Co-Pd-Zn compound CoPd₆Zn (P4/mmm, tetragonal), neutral Co vacancy, 32-atom host supercell; r2SCAN meta-GGA; mean outward shift of the defect site's first shell of neighbours -0.007 Å; largest shift of a host atom 0.044 Å
Cr3N (P312), neutral Cr-on-N antisite, 24-atom cell; r2SCAN meta-GGA; mean outward shift of the defect site's first shell of neighbours 0.291 Å; largest shift of a host atom 0.377 Å
InGaPAs (Pm, monoclinic), neutral Ga vacancy (site 2 of 3), 24-atom host supercell; r2SCAN meta-GGA; mean outward shift of the defect site's first shell of neighbours -0.202 Å; largest shift of a host atom 0.255 Å
CdSnGe₂O₇ (Imma, orthorhombic), neutral O vacancy (site 1 of 4), 44-atom host supercell; HSE06 hybrid DFT; mean outward shift of the defect site's first shell of neighbours -0.064 Å; largest shift of a host atom 0.085 Å